Computed values

compound & symmetry & theory & result \\
\hline
Ag₃PdSc₃O₈ & C2/m & r2SCAN+SOC & hole-band spin splitting 0.00 meV; α (VB spin splitting) 0.00 eV Å; SOC-induced conduction-band spin splitting 0.00 meV; spin-splitting parameter α of the conduction band 0.00 eV Å \\
Ca₆P₃N & R-3 & r2SCAN+rVV10 & me* in the ab plane 0.33 m_e; effective electron mass in the c direction 0.31 m_e \\
Sr₃OTe₂ & C2/c & r2SCAN+rVV10 & elastic shear modulus 21.3 GPa; modulus of elasticity in tension 54.1 GPa; Poisson's ratio (μ) 0.27; mass per unit volume 4.69 g cm⁻³; bulk modulus B 38.8 GPa; universal anisotropy index A^U 0.32 \\
MnInTeO6 & Pc & r2SCAN+U & B/G 2.37; compressional wave velocity 6.64 km s⁻¹; sound velocity vT (shear mode) 3.45 km s⁻¹; Debye sound velocity vD 3.86 km s⁻¹; Debye characteristic temperature 508 K; κ_min 1.5 W/mK \\
Ba₄Ir₃O₁₀ & Cmce & r2SCAN & ε″ (interband, 0.5 eV) 6.6; ε″ (interband, 0.75 eV) 5.7; ε″ (interband, 1 eV) 12; ε″ (interband, 1.25 eV) 11; ε″ (interband, 1.5 eV) 4.3; ε″ (interband, 2 eV) 0.36 \\
RaTaF₇ & P2₁/m & r2SCAN shifted to the HSE06 gap & 589 nm refractive index along an indicatrix axis inclined at 8° to a 1.56; real part of the refractive index for E ∥ b at 589 nm 1.56; index of refraction at 589 nm almost perpendicular to the ab-plane 1.57 \\
La₆AuSn₂ & P-62m & r2SCAN & single-crystal elastic constant C11 65.3 GPa; single-crystal elastic constant C12 33.4 GPa; single-crystal elastic constant C13 40.1 GPa; single-crystal elastic constant C33 62.6 GPa; single-crystal elastic constant C44 23.4 GPa \\
BaSeF₆ & R-3m & r2SCAN shifted to the HSE06 gap & refractive index at 589 nm (E ⊥ c) 1.73; nc(589 nm) 1.77 \\
Y₃Mg₄ & I4/mmm & r2SCAN & real part ε1 of the complex permittivity for 633 nm light -6.5; imaginary part of the relative permittivity at 633 nm 16 \\
HfZr₂FeCu₂Al₃ & Amm2 & r2SCAN & net magnetic moment μ 0.00 μ_B/atom \\
Li2VOF4 & Cc & r2SCAN+U shifted to the HSE06 gap & long-wavelength refractive index 1.63; high-frequency dielectric constant 2.67; optical constant n at 589 nm 1.66; long-wavelength Δn 0.236; 589 nm birefringence 0.258; Abbe no. 40 \\
Sc6CoRu & I4/mmm & r2SCAN & mean Bader charge on scandium atoms 0.76 e; mean Bader charge on cobalt atoms -1.86 e; mean Bader charge on ruthenium atoms -2.71 e \\
W5As4 & I4/m & r2SCAN & wavelength at the reflectance minimum 410 nm; reflectivity at the dip wavelength 41 % \\
Ba₂Sn₃Bi₂ & C2/m & r2SCAN+rVV10 & electric field gradient Vzz at Ba -4.47 ×10²¹ V/m²; asymmetry parameter of the electric field gradient at Ba 0.10; Ba quadrupolar coupling constant CQ (absolute value) 25.5 MHz; highest pure quadrupole resonance frequency of barium 12.8 MHz; electric field gradient Vzz at Bi -60.5 ×10²¹ V/m²; asymmetry parameter of the electric field gradient at Bi 0.95 \\
Na₅YbTaP₄ & Cc & r2SCAN & number of 5d electrons per ytterbium atom in filled states 1.7; number of 4f electrons per ytterbium atom in filled states 13.8; band center ε_4f − E_VBM of occupied Yb states -0.07 eV; number of 5d electrons per tantalum atom in filled states 3.9; number of 3p electrons per phosphorus atom in filled states 4.2; band center ε_3p − E_VBM of occupied P states -2.81 eV \\
Bi2B8O15 & P21 & r2SCAN shifted to the HSE06 gap & direct-transition absorption onset at α = 1 × 10⁴ cm⁻¹ 6.32 eV; calculated offset of the absorption onset above the band gap 0.44 eV; direct-transition absorption onset at α = 10 × 10⁴ cm⁻¹ 6.46 eV; absorption coefficient at 589 nm from direct transitions 0.00 per μm; ideal solar conversion efficiency of a 0.5 micron thick PV cell without phonon-assisted absorption 0.0 % \\
C₃H₄N₂O₂ & C2/c & r2SCAN+rVV10 & electron band mass 1.90 m_e \\
LiLuSe₂ & R-3m & r2SCAN & density of states effective mass for electrons 1.2 m_e; effective density of states in the conduction band at 300 K 3.2e+19 per cm³; ΔE to next CB 2.51 eV; mh 0.78 m_e; valence band DOS mass 2.4 m_e; Nv at 300 K 9.3e+19 per cm³ \\
Nb₂Se₉ & C2/c & r2SCAN+rVV10 shifted to the HSE06 gap & long-wavelength refractive index 3.04; high-frequency dielectric constant 9.26; optical constant n at 589 nm 3.73; long-wavelength Δn 0.521; 589 nm birefringence 1.544; direct-transition absorption onset at α = 1 × 10⁴ cm⁻¹ 1.48 eV \\
Ce2MnO4 & Fd-3m & r2SCAN+U & calculated bandgap 0.57 eV \\
BaMg₂ZnSe₄ & Cmcm & r2SCAN+SOC & hole-band spin splitting 0.00 meV; α (VB spin splitting) 0.00 eV Å; SOC-induced conduction-band spin splitting 0.00 meV; spin-splitting parameter α of the conduction band 0.00 eV Å \\
Pb₂AsAt & R-3m & r2SCAN+rVV10 & electric field gradient Vzz at Pb 6.58 ×10²¹ V/m²; asymmetry parameter of the electric field gradient at Pb 0.00; electric field gradient Vzz at As -4.70 ×10²¹ V/m²; asymmetry parameter of the electric field gradient at As 0.00; As quadrupolar coupling constant CQ (absolute value) 35.3 MHz; highest pure quadrupole resonance frequency of arsenic 17.7 MHz \\
Ba5As2O2 & Fmmm & r2SCAN+rVV10 & closest Ba–O contact distance 2.55 Å; closest Ba–As contact distance 3.21 Å \\
Ag₂S₂O₇ & C2/m & r2SCAN & electron effective mass me* along the a direction 0.42 m_e; electron effective mass along [010] 0.50 m_e; electron effective mass perpendicular to the ab plane 0.51 m_e \\